{"formula": "amorphous In-Ga-Zn oxide (In:Ga:Zn = 3:2:1)", "case": "O atom (bonded to 2 In and 2 Ga; 3.09 Å from the defect) at an O vacancy (charge +2; the missing O was bonded to 1 In, 1 Ga and 1 Zn; nearest metals Ga at 2.1 Å, Zn at 2.1 Å, In at 2.2 Å, Ga at 3.1 Å and Ga at 3.3 Å)", "xc": "r2SCAN", "remark": "not checked against measurements; a learned potential made the glass; without the cell's charged background, about 0.2 eV higher per unit of positive charge; with the core hole its sign may differ", "initial-state ΔBE(O 1s) vs. the O mean in the defect-free film [eV]": 0.58, "O 1s BE shift (initial state only, same atom, defective minus pristine) [eV]": 0.20}
{"formula": "hydroxylated m-HfO2(-111) surface (OH coverage: 2.3 nm⁻² terminal, 2.3 nm⁻² bridging)", "case": "band of the symmetric Hf-O stretch of OH bonded to two Hf (2 modes per cell) at the reacting site before the step O-H* + O-Hf(OH)3* → (O)2Hf(OH)2* + H2O (earlier: HfCl4 binds at O-H and loses Cl as HCl, then H2O replaces the grafted group's Cl with OH, releasing HCl (three times)), in-plane cell area of 1.3 nm²", "xc": "rev-vdW-DF2", "remark": "not checked against measurements; less sure, as it couples to atoms that were held", "infrared intensity I⊥ (per cell, field perpendicular to the surface plane) [km/mol]": 4.0}
{"formula": "water attack on the Ge-H bond of the Ge(GeH3)3-H cluster (model for Ge), aided by NH3, in aqueous solution", "case": "adduct-free direct pathway, 1 M etchant, 3 added explicit waters", "xc": "r²SCAN-D4/SMD//B3LYP-D4", "remark": "this method missed its lab check", "Gibbs free energy of the reactant complex relative to the separated reactants at 25 °C [kJ/mol]": 25.5, "relative Gibbs free energy of the TS for Ge–O formation, Ge–H cleavage and H transfer at 25 °C (separated reactants = 0) [kJ/mol]": 126.9, "G(product complex) − G(separated reactants) at 25 °C [kJ/mol]": 23.7}
{"formula": "amorphous Ga-Zn-O with Ga:Zn = 1:5", "case": "Zn atom (bonded to 4 O; 2.56 Å from the defect) at an O vacancy holding one H (charge +1; as H on metal; the missing O was bonded to 4 Zn; nearest metals Zn at 1.8 Å, Zn at 1.9 Å, Zn at 2.6 Å, Zn at 2.7 Å and Zn at 3.1 Å)", "xc": "HSE06 on r²SCAN geometries", "remark": "such values missed their lab check; a learned potential made the glass", "zinc-67 quadrupolar coupling C_Q [MHz]": 23.8}
{"formula": "hydroxylated (0001) surface of wurtzite ZnO with 5.6 bridging OH groups per nm²", "case": "I atom (bonded to Si; accepting an H bond from O) of intact adsorbed SiH2I2, at a coverage of 0.92/nm²", "xc": "r²SCAN ΔSCF on r²SCAN+rVV10 geometries", "remark": "not checked against measurements; the slab has an unscreened polarization field; at best metastable, as a reacted form is lower; a bond of the surface opens", "I 3d5/2 core-electron binding energy shift (ΔCEBE) relative to I bound to Si in an isolated SiH2I2 molecule [eV]": -4.83, "initial-state component of the I 3d5/2 binding energy shift with respect to I bound to Si in gaseous SiH2I2 [eV]": -3.42, "core-hole screening part of the I 3d5/2 CLS relative to I bonded to Si in an isolated SiH2I2 molecule [eV]": -1.41}
{"formula": "the aqueous cleavage of the Si-N bond of Si(NH2)3-NH2 (a cluster model of silicon nitride) by H3PO4 with H3O⁺", "case": "3 further explicit waters, etchant at 1 mol/L, its parts already together, associative path", "xc": "B3LYP-D4/C-PCM", "remark": "this method missed its lab check; ωB97M-V's Si-N barriers are far below those from measured etch rates", "Gibbs free energy at 25 °C of the upper point relative to the lower point (points taken from the ωB97M-V barrier) [kJ/mol]": 54.7}
{"formula": "amorphous In-Ga-Zn oxide (In:Ga:Zn = 1:4:1)", "case": "Ga atom (bonded to 5 O; 2.53 Å from the defect) at interstitial H (charge +1; as a hydroxyl; nearest metals Ga at 2.5 Å, Ga at 2.5 Å, Ga at 2.8 Å, Ga at 2.8 Å and In at 3.0 Å)", "xc": "HSE06 on r²SCAN geometries", "remark": "such values missed their lab check; a learned potential made the glass", "C_Q(⁷¹Ga) [MHz]": -24.7}
{"formula": "monoclinic (P21/c) Hf0.5Zr0.5O2 with Se on 6.25% of the anion sites", "case": "stress-free, one quasi-random Hf16Zr16O60Se4 cell", "xc": "r²SCAN+rVV10", "β [deg]": 98.8, "cell volume normalised by the number of cation sites [Å^3]": 35.71}
{"formula": "O-site C with added H close to the a-SiO2/a-InGaZnO4 interface", "case": "at a depth of 1.7 Å in amorphous InGaZnO4 from interface 1", "xc": "HSE06", "remark": "one site in one model; a metastable level; includes a wider rearrangement of the stack; this method missed its lab check", "(+2/+1) charge transition level above the VBM of amorphous InGaZnO4 [eV]": 2.19}
{"formula": "bare Pt(111) surface", "case": "ordered monolayer of the amine C8H19N (R-NH2 → RNH2*, R = octyl), areal density 3.75 nm⁻², 1-molecule supercell", "xc": "rev-vdW-DF2", "remark": "not checked against measurements", "per-molecule reaction energy ΔEr (from the uncoated surface and gaseous reactant, ΔEr < 0 favorable) [eV]": -1.72, "ΔE_rxn per unit area (vs uncoated surface + gas, negative if exothermic) [eV/nm²]": -6.4, "work function of the unfunctionalized surface [eV]": 5.99}
{"formula": "As vacancy near the interface of pseudomorphic Al0.25Ga0.75As on GaAs(001)", "case": "Al0.25Ga0.75As side of interface 2, d = 7.8 Å, NN = 1 Al + 3 Ga", "xc": "HSE06", "remark": "one site in one model; one charge is only metastable; this method missed its lab check", "configuration-coordinate difference ΔQ between the +3 and +1 charge states [amu^½ Å]": 13.1}
{"formula": "ligand redistribution TaCl5(g) + GeH4(g) → TaHCl4(g) + GeH3Cl(g)", "xc": "PBE0-D3(BJ)//ωB97X-D3(BJ)", "remark": "not checked against measurements", "ΔrH(298 K) [kJ/mol]": 55.1}